Compound, Case, Functional, Remark, net charge on F from ground-state IAO population analysis [e]
atomistic model 2 of the all-amorphous SiO2-on-InGaZnO4 stack, added F atom (bonded to 1 Si at 1.92 Å and 1 In at 2.19 Å with an angle of 100°; 1.4 Å into the amorphous SiO2 from the interface) at an O vacancy with added 2 F (charge 0; 1.8 Å into the amorphous SiO2 from the interface) in a stack, HSE06, one small model of the interface, -0.53
amorphous HfO2 on monolayer MoS2, added F atom (bonded to 2 Hf at 2.07 to 2.18 Å with an angle of 100°; 1.0 Å into the amorphous HfO2 from the interface) at an O vacancy with added F (charge +1; 1.0 Å into the amorphous HfO2 from the interface) in a stack, HSE06 on HSE06+D3(BJ) geometries, one small model of the interface, -0.50